Calculated properties

With HSE06, we obtain for RaSrCaFeS<sub>6</sub> (space group #216) (antiferromagnetic order between adjacent (001) planes) a net magnetic moment μ of 0.0 μB/atom. Calculations on CoCrF<sub>6</sub> (space group #148) with LDA yield a net magnetic moment μ of 0.1 μB/atom. Calculations on WIr<sub>2</sub>Co (space group #38) with r2SCAN yield a net magnetic moment μ of 0.3 μB/atom. With MS-B86bl, we obtain for beta-USi<sub>2</sub> (space group #191) (+3% equibiaxial strain in (10-10)) a net magnetic moment μ of 0.6 μB/atom. With r2SCAN, we obtain for MnAl (space group #221) (uniaxially strained by -0.75% along [111]) a net magnetic moment μ of 1.6 μB/atom. Calculations on Sc<sub>4</sub>PtCo<sub>2</sub>Ga (space group #166) with r2SCAN yield a net magnetic moment μ of 0.2 μB/atom. With LAK, we obtain for PbMoF<sub>6</sub> (space group #149) a net magnetic moment μ of 0.2 μB/atom. With HSEsol, we obtain for Fe<sub>2</sub>Ir<sub>2</sub>Pd<sub>3</sub> (space group #160) a net magnetic moment μ of 1.3 μB/atom.